r2SCAN+rVV10 gives hexagonal Au1 Eu1 Sb1 in P63/mmc, hexagonal an interband ε2 at 3 eV of 11 and an interband ε2 at 5 eV of 8.1.